DFT results

Q: What does DFT-PBEsol give for the (010) surface of InAlBSb3 (space group Imm2) (8.3 Å film)?
A: The E_vac − EF is 4.46 eV.

Q: What does DFT-PBEsol give for Ti5In2 (space group C2/m)?
A: The mean density of states in a window of roughly ±0.4 eV centred on EF is 1.151 states/eV per atom.

Task: estimate the DFT-HSE06 result for neutral oxygen at an interstitial site (O_i) in monoclinic GeNi5Pt3Si3 (space group Pm, No. 6) (24-atom cell).
Answer: mean density of states in a window of roughly ±0.4 eV centred on EF 0.182 states/eV per atom

Task: estimate the DFT-PBEsol result for trigonal Ga-Al compound GaAl5 (space group P-3m1, No. 164).
Answer: calculated bandgap energy 0.00 eV